First-principles data

Formula & Symmetry & Case & Theory & Remark & Result \\
\hline
chalcopyrite ZnSiP2 & - & +0.8% uniaxial strain parallel to [100] & GGA-PBEsol & - & total energy per atom referenced to zero strain 0.362 meV per atom; uniaxial stress σ (positive in tension) 0.827 GPa \\
ZrRu2Si & Fm-3m & -2% uniaxial strain along [001] & GGA-PBEsol & - & total energy per atom referenced to zero strain 6.663 meV per atom; uniaxial stress σ (positive in tension) -7.439 GPa \\
HgSc4As4Se & R3m & +1.5% uniaxial strain parallel to [11-20] & r²SCAN & - & total energy per atom referenced to zero strain 0.547 meV per atom; uniaxial stress σ (positive in tension) 0.399 GPa \\
BaCu2GeS3Se & P1 & +2% biaxial strain in (100), no Poisson relaxation & GGA-PBEsol & doubtful: two programs disagree under PBEsol & total energy per atom referenced to zero strain 6.136 meV per atom \\
HgZn7S6Te2 & P3m1 & +1% biaxial strain in the (0001) plane & GGA-PBEsol & - & total energy per atom referenced to zero strain 1.644 meV per atom; average in-plane stress (tensile positive) 1.196 GPa \\
SnSi5 & I-4m2 & -1.5% uniaxial strain parallel to [001] & WC & - & total energy per atom referenced to zero strain 1.546 meV per atom; uniaxial stress σ (positive in tension) -1.458 GPa \\
Al2BP2As & I-4m2 & -2.4% biaxial strain in (001), no Poisson relaxation & GGA-PBEsol & - & total energy per atom referenced to zero strain 14.46 meV per atom; average in-plane stress (tensile positive) -5.636 GPa \\
Mg2HfTiO6 & R3 & +1.5% uniaxial strain parallel to [0001] & r²SCAN & - & total energy per atom referenced to zero strain 1.818 meV per atom; uniaxial stress σ (positive in tension) 3.627 GPa \\
Hg4CdSe2Te3 & Imm2 & +0.5% biaxial strain in the (010) plane & Stillinger-Weber (force field) & - & total energy per atom referenced to zero strain 0.347 meV per atom; average in-plane stress (tensile positive) 0.355 GPa \\
K4Cu4SeS3 & Imm2 & under biaxial strain of +2.4% in the (010) plane & N12 & - & total energy per atom referenced to zero strain 9.537 meV per atom; average in-plane stress (tensile positive) 2.989 GPa \\
CaMg3Se4 & Cm & -2.4% uniaxial strain parallel to [010] & vdW-DF3-opt1 & - & total energy per atom referenced to zero strain 1.816 meV per atom; uniaxial stress σ (positive in tension) -0.866 GPa \\
Al5As2Sb3 & R-3m & under biaxial strain of -3% in the (11-20) plane & optB86b-vdW & doubtful & total energy per atom referenced to zero strain 13.83 meV per atom \\
argutite (GeO2) & - & applied [001]–[110] shear of +2.25% & HSE & - & total energy per atom referenced to zero strain 2.326 meV per atom; tangential stress 3.560 GPa \\
chalcostibite CuSbS2 & - & ε = +3.6% along [100], all other strain components zero & GGA-PBEsol & - & total energy per atom referenced to zero strain 8.614 meV per atom; uniaxial stress σ (positive in tension) 3.719 GPa \\
MgY4Se7 & Cm & +2% uniaxial strain parallel to [010] & r²SCAN & doubtful: the cells may differ in a second way, such as a distortion that only some of them made, so their differences needn't come from the stated change & total energy per atom referenced to zero strain 3.948 meV per atom; uniaxial stress σ (positive in tension) 2.263 GPa \\
CuInSe2 & P-4m2 & +3% biaxial strain in the (001) plane & rSCAN & - & total energy per atom referenced to zero strain 8.547 meV per atom; average in-plane stress (tensile positive) 1.866 GPa \\